Simulation summary

We ran transition-state theory on HSE06-D3(BJ)//r2SCAN+rVV10 on the reaction Mo(PhEt)(PhEt·H)* + H2 → Mo(PhEt·H)(H2)* + PhEt (with the co-reactant's H-H bond parted) on methylated amorphous SiO2 (a model of SiOCH), with 2.8 Si-CH3 and 1.4 OH per nm², carrying the product of O-H* + Mo(PhEt)2 → O-Mo(PhEt)(PhEt·H)* (in-plane cell area 1.45 nm², pressure of the gas 10 Pa) (remark: not checked against measurements; a lower path may exist; an approximate top, which may be no true saddle; its electronic state is in doubt; one patch of a glass that a learned potential made; the precursor's own reaction is doubtful; the slab may have a lower form; with estimated vibrations) and found that its log10 of the net rate per site in s⁻¹ at 150 °C, ignoring competing reactions is -9.8, its log10 of the net rate per site in s⁻¹ at 250 °C, ignoring competing reactions is -7.4, its log10 of the net rate per site in s⁻¹ at 350 °C, ignoring competing reactions is -5.7 and its log10 of the net rate per site in s⁻¹ at 450 °C, ignoring competing reactions is -4.5.
When the reaction [C5HF6O2]* + HfCl4 → Cl* + [C5HF6O2]HfCl3* at a full inhibitor layer of hexafluoroacetylacetone (enol) (bound by Hhfac + OH* → C5HO2F6* + H2O; 2.5 per nm²), less one molecule per cell, on amorphous HfO2 surface bearing 6.7 OH groups per nm² (in-plane cell area 1.19 nm², pressure of the gas 10 Pa) is calculated with transition-state theory on rev-vdW-DF2//r2SCAN+rVV10 (remark: not checked against measurements; a lower path may exist; from a constrained structure, not a true saddle; in the adsorbed product the ligand only bridges to the surface; one patch of a glass that a learned potential made; the product can fall back, so it assumes a further step that takes 1 s; the reference layer relaxed to a lower form; the top may be a constrained point on the way into the layer; the top of the way in, as none of the reaction's own was located; with estimated vibrations), the log10 of the net rate per site in s⁻¹ at 150 °C, ignoring competing reactions is -3.7, the log10 of the net rate per site in s⁻¹ at 250 °C, ignoring competing reactions is -5.5 and the log10 of the net rate per site in s⁻¹ at 350 °C, ignoring competing reactions is -6.8.